Simulation summary

formula	space group	case	theory	remark	result
δ′-NbN	-	+2% equibiaxial strain in (0001)	PBEsol+SOC	-	density of states within about 0.2 eV of the Fermi level 0.236 states/eV per atom; mean Fermi velocity 4.539 10⁵ m/s
Li<sub>2</sub>I<sub>3</sub>	R-3c, no. 167	-	PBEsol	-	density of states within about 0.2 eV of the Fermi level 0.965 states/eV per atom
TiV<sub>4</sub>Mo	F-43m, no. 216	-0.8% [001] uniaxial strain	PBEsol	-	density of states within about 0.2 eV of the Fermi level 1.347 states/eV per atom; energy relative to the unstrained cell 0.255 meV/atom; uniaxial stress, positive in tension -0.838 GPa
TiCrC<sub>2</sub>	R-3m, no. 166	(11-20) plane strained biaxially by +1.6%, remaining dimensions unchanged	r2SCAN	-	density of states within about 0.2 eV of the Fermi level 0.453 states/eV per atom; mean Fermi velocity 3.036 10⁵ m/s
CoCuGeSi	Pmc2<sub>1</sub>, no. 26	uniaxially strained by +2.4% along [010], zero transverse strain	PBEsol	-	density of states within about 0.2 eV of the Fermi level 0.348 states/eV per atom; energy relative to the unstrained cell 4.019 meV/atom; uniaxial stress, positive in tension 4.534 GPa
O3-NaVS<sub>2</sub>	R-3m, no. 166	-	RPBE	not the ground state	density of states within about 0.2 eV of the Fermi level 1.042 states/eV per atom; mean Fermi velocity 0.777 10⁵ m/s; spin polarisation near the Fermi level 100 %; largest spin moment on one atom 1.729 μB
PtSe<sub>2</sub>	P-3m1, no. 164	using the PtS<sub>2</sub> cell parameters	vdW-DF-cx	-	density of states within about 0.2 eV of the Fermi level 0.277 states/eV per atom; shear modulus (Hill average) 59.97 GPa; Young's modulus (Hill average) 161.2 GPa; elastic constant C11 294.1 GPa; elastic constant C12 140.0 GPa; elastic constant C13 144.7 GPa
NbW<sub>3</sub>	Cmmm, no. 65	(001) plane strained biaxially by +3%, remaining dimensions unchanged	PW91	-	density of states within about 0.2 eV of the Fermi level 0.436 states/eV per atom; energy relative to the unstrained cell 54.16 meV/atom; mean in-plane stress, positive in tension 16.05 GPa